Computed values

crystal, case, method, remark, result
surface reaction CH3CC(O)CCHCHC* + O* ⟶ CH2CC(O)CCHCHC* + OH* on the Ir(111) slab, -, RPBE//rev-vdW-DF2, not checked against measurements, "surface reaction energy ΔE, each adsorbate in its own cell -0.09 eV"
non-crystalline silicon oxycarbide containing 9 atom % C but no H (simulation cell Si42C10O64), "reaction Si-C + H2O → Si-OH + H-C of one molecule with one Si-C bond, at one 1.98 Å bond picked for a low product, with the attacked Si bonded to 3 O and 1 C, and the leaving C to 4 Si at angles of 108°, 108° and 120° to the bond", r2SCAN+rVV10, this method missed its lab check on reaction energies; the glass is a bond-switching model, product-state energy with the free molecule plus empty glass as the zero of energy (negative = more stable) -2.11 eV